Calculated properties

Crystal; System; Method; Remark; Result
a-HfO₂ with a surface OH coverage of 6.7 per nm²; "reaction O-H* + HfCl4 → O-HfCl3* + HCl at a full inhibitor layer of FC6H4NH2 (bound by FC6H4NH2 + OH* → C6H5NF* + H2O; 3.3 per nm²), 10 Pa gas pressure, 1.19 nm² cell"; transition-state theory on ωB97M-V//r²SCAN+rVV10; "not checked against measurements; from a constrained structure, not a true saddle; one patch of a glass that a learned potential made; the top may be a constrained point on the way into the layer; with estimated vibrations"; "Arrhenius activation energy E_a with the adsorbed state as initial state, T = 250 °C 0.45 eV; base-10 logarithm of the unimolecular rate constant from the adsorbed state in s⁻¹ at 250 °C 9.5; log10 of the reaction probability at 250 °C -0.9"
a-SiO₂ with a surface OH coverage of 4.1 per nm²; "reaction O-H* + AlHMe2 → O-AlHMe* + CH4 (AlHMe2 = hydridodimethylaluminium) at a full inhibitor layer of (dimethylamino)trimethylsilane (bound by SiMe3(NMe2) + H* → SiC3H9* + C2H7N; 2.8 per nm²), less one molecule per cell,, 10 Pa gas pressure, 1.45 nm² cell"; transition-state theory on ωB97M-V//r²SCAN+rVV10; "not checked against measurements; one patch of a glass that a learned potential made; the slab has a lower form; with estimated vibrations"; "Arrhenius activation energy E_a with the adsorbed state as initial state, T = 250 °C 0.71 eV; base-10 logarithm of the unimolecular rate constant from the adsorbed state in s⁻¹ at 250 °C 6.3; log10 of the reverse rate constant in s⁻¹ at 250 °C -11.6; activation energy from the local Arrhenius slope for gaseous product desorption at 250 °C 0.10 eV; log10 of the desorption rate constant of the gaseous product in s⁻¹ at 250 °C 11.9; log10 of the reaction probability at 250 °C -3.6"
TiN(100) (clean surface); "reaction [C4H9S]* + CCTBA → [C4H9S]Co2(CO)5(C6H10)* + CO (CCTBA = dicobalt hexacarbonyl tert-butylacetylene) at a full inhibitor layer of butanethiol (bound by BuSH → C4H9S* + ½ H2; 5.6 per nm²), less one molecule per cell,, 10 Pa gas pressure, 1.78 nm² cell"; transition-state theory on optB88-vdW//r²SCAN+rVV10; "not checked against measurements; a structure isn't fully relaxed; from a constrained structure, not a true saddle; its electronic state is in doubt; the reference layer relaxed to a lower form; with estimated vibrations"; "Arrhenius activation energy E_a with the adsorbed state as initial state, T = 250 °C 4.50 eV; base-10 logarithm of the unimolecular rate constant from the adsorbed state in s⁻¹ at 250 °C -30.4"
W(110)-(2×1)-O (0.5 ML, threefold hollow sites); reaction RuO4 → RuO3* + O*, 10 Pa gas pressure, 1.13 nm² cell; transition-state theory on rev-vdW-DF2//r²SCAN+rVV10; "this method missed its lab check on sticking probabilities; a bond of the adsorbed molecule is much longer than in the gas; a higher saddle may lie on the way; a lower path may exist; includes a rearrangement of the surface; other bonds change too"; "Arrhenius activation energy E_a with the adsorbed state as initial state, T = 250 °C 0.27 eV; base-10 logarithm of the unimolecular rate constant from the adsorbed state in s⁻¹ at 250 °C 10.5; log10 of the forward rate per site in s⁻¹ at 250 °C, ignoring the reverse reaction 4.3"
bare (0001) face of ruthenium; "reaction HfCp2Me2 → C12H15Hf* + H* (by C-H scission; HfCp2Me2 = bis(cyclopentadienyl)dimethylhafnium) at a full inhibitor layer of aniline (bound by aniline → C6H6N* + ½ H2; 1.9 per nm²), 10 Pa gas pressure, 1.57 nm² cell"; transition-state theory on rev-vdW-DF2//r²SCAN+rVV10; "not checked against measurements; with estimated vibrations"; "Arrhenius activation energy E_a with the adsorbed state as initial state, T = 250 °C 0.18 eV; base-10 logarithm of the unimolecular rate constant from the adsorbed state in s⁻¹ at 250 °C 8.8; log10 of the reverse rate constant in s⁻¹ at 250 °C 5.3; log10 of the reaction probability at 250 °C -3.1"
a-Al₂O₃ with a surface OH coverage of 7.2 per nm²; "reaction [C6H6N]* + WOCl4 → Cl* + [C6H6N]WOCl3 at a full inhibitor layer of aniline (bound by aniline + OH* → C6H6N* + H2O; 4.5 per nm²), 10 Pa gas pressure, 1.11 nm² cell"; transition-state theory on rev-vdW-DF2//r²SCAN+rVV10; "not checked against measurements; from a constrained structure, not a true saddle; one patch of a glass that a learned potential made; the constraint may raise the top; the slab has a lower form; with estimated vibrations"; "Arrhenius activation energy E_a with the adsorbed state as initial state, T = 400 °C 2.47 eV; base-10 logarithm of the unimolecular rate constant from the adsorbed state in s⁻¹ at 400 °C -5.7; log10 of the reaction probability at 400 °C -19.9"
bare (111) face of copper; "reaction CoCp(CO)2 → Co(CO)2* + C5H5* (CoCp(CO)2 = dicarbonyl(cyclopentadienyl)cobalt) at a full inhibitor layer of aniline (bound by aniline → C6H6N* + ½ H2; 5.4 per nm²), 10 Pa gas pressure, 1.48 nm² cell"; transition-state theory on r²SCAN+rVV10; "not checked against measurements; a surface atom is drawn up, over an unknown barrier; from a constrained structure, not a true saddle; its electronic state is in doubt; with estimated vibrations"; "Arrhenius activation energy E_a with the adsorbed state as initial state, T = 250 °C 3.26 eV; log10 of the pre-exponential factor for the reaction from the adsorbed state in s⁻¹ at 250 °C 12.6; base-10 logarithm of the unimolecular rate constant from the adsorbed state in s⁻¹ at 250 °C -18.8; log10 of the reaction probability at 250 °C -33.1"
hydroxylated h-La₂O₃(0001) with 10.0 OH nm⁻²; "reaction O-H* + HfCl4 → O-HfCl3* + HCl at a full inhibitor layer of butanethiol (bound by BuSH + OH* → C4H9S* + H2O; 5.8 per nm²), 10 Pa gas pressure, 1.20 nm² cell"; transition-state theory on optB88-vdW//r²SCAN+rVV10; "not checked against measurements; a higher saddle may lie on the way; from a constrained structure, not a true saddle; other bonds change too; the slab has a lower form; the surface has many forms, and lower ones may exist; with estimated vibrations"; "Arrhenius activation energy E_a with the adsorbed state as initial state, T = 250 °C 2.24 eV; base-10 logarithm of the unimolecular rate constant from the adsorbed state in s⁻¹ at 250 °C -9.3; log10 of the reaction probability at 250 °C -22.3"